First-principles data

* KCd2InTe2Se2 (Fmm2): MS1 mean atomic volume 34.9 Å³ per atom
* rhombohedral AgLiSn2Br6 (silver lithium tin bromide) (R3, no. 146): r²SCAN+D3(BJ)-ATM (remark: without LO-TO splitting) highest phonon wavenumber at q = 0 (without LO–TO splitting) 220 1/cm